{"formula": "H_i at the TiN(001)/InP(001) interface", "case": "1.43×10¹⁴ cm⁻²", "xc": "r2SCAN", "remark": "the Fermi level reaches a band edge; an idealized interface; this method failed its lab check on Si and Ge", "electron barrier [eV]": 0.38, "hole barrier [eV]": 0.65}
{"formula": "F-43m CdS(110) on F-43m CuI(110)", "xc": "r2SCAN+rVV10 with HSE06 band edges", "remark": "not checked against measurements", "valence offset (film less substrate) [eV]": -1.18, "conduction offset (film less substrate) [eV]": -1.63}